crystal  symmetry  system  method  remark  ionization potential [eV]
KZnP (11-20)  P63/mmc  4.0 Å thin film  r²SCAN+rVV10  -  3.33
Hg3S2Se (11-20)  P3m1  4.2 Å thin film  rMS-RPBEl  -  5.36
LiCaSb (001)  Pnma  8.2 Å thin film  DFT (PBEsol)  -  2.94
rock-salt SrPo (001)  -  6.8 Å thin film  DFT (r2SCAN)  -  4.75
CuSO4  P21/m  sheet, 3 layers  HISS  not the ground state  9.86
Be3ZnO4 (100)  I-42m  6.0 Å thin film  hybrid DFT (HSE06)  -  7.39
SnSSe  P63mc  freestanding sheet, thickness of 3 layers  DFT-LDA  doubtful  6.56
Fr2TaOCl5 (100)  I4mm  10.6 Å thin film  SOGGA  -  6.49
ZrTaO4 (001)  P21/c  10.5 Å thin film  DFT (PBEsol)  -  3.89
Zn5Se3Te2 (11-20)  R3m  4.1 Å thin film  DFT (PBEsol)  -  5.60
TlMnAsI6 (11-20)  P312  7.3 Å thin film  hybrid DFT (HSE06)  -  6.56
V3PO7 (11-20)  R3m  8.0 Å thin film  DFT (r2SCAN)  -  4.62
orthorhombic-I HfO2  Pbca  (010) surface, 15.0 Å film  WC  -  7.03
Zn5STe4  Imm2  (100) surface, 8.4 Å film  DFT-LDA  -  5.48
BSe  R-3m  freestanding sheet, layer number N = 1  r²SCAN+D3(BJ)  -  5.89
SnGe4C (100)  I-4m2  slab thickness 5.7 Å, H-passivated  r²SCAN+SOC  -  3.98
InTeS (001)  P21/c  13.2 Å thin film  hybrid DFT (HSE06)  -  5.80
Mg2SeTe (110)  I-42d  8.8 Å thin film  DFT (PBEsol)  -  5.98
Sc2PBi (11-20)  R-3m  3.8 Å thin film  r²SCAN+SOC  -  4.61
ilmenite-type MgGeO3 (10-11)  R-3  4.1 Å thin film  DFT (r2SCAN)  -  5.60
Pb3CdS4 (100)  Imm2  4.1 Å thin film  SG4  -  4.92
Al3B2P4As (010)  Cm  7.1 Å thin film  PBEsol+D3(BJ)  -  5.39
Ga4TeSeS2  -  freestanding sheet  DFT (PBEsol)  doubtful  5.25
Ga4BNP4 (010)  Cm  5.4 Å thin film  OFR2  -  5.34
InGaAl3Sb5 (010)  Cm  6.6 Å thin film  DFT (PBEsol)  -  4.85
Ga2Ge2O7  C2/m  (010) surface, 4.3 Å film  DFT (PBEsol)  -  6.75
FrCdP (100)  P4/nmm  11.2 Å thin film  DFT (r2SCAN)  -  3.00
Pb6S5Te (110)  P2/m  11.0 Å thin film  r²SCAN+rVV10  -  5.03
CsZnInP2 (100)  C2/m  13.3 Å thin film  DFT (PBEsol)  -  3.64
TeAsI  P21/m  sheet, 1 layer  PBEsol+D3(BJ)  -  5.48
MgCuAs (11-20)  P3m1  6.2 Å thin film  hybrid DFT (HSE06)  -  5.13
MgAgInSe3  Cm  (010) surface, 4.2 Å film  DFT (PBEsol)  -  5.66